Computed values

Crystal; Symmetry; System; Method; N↑ − N↓ summed over all Ga atoms [electrons]; N↑ − N↓ summed over all P atoms [electrons]; N↑ − N↓ summed over all Pt atoms [electrons]
zinc-blende GaP; F-43m, cubic; platinum substituting for gallium (Pt_Ga), -2 charge state, S = 1/2, symmetry close to Cs; r2SCAN on HSE06 geometries; 0.14; 0.48; 0.38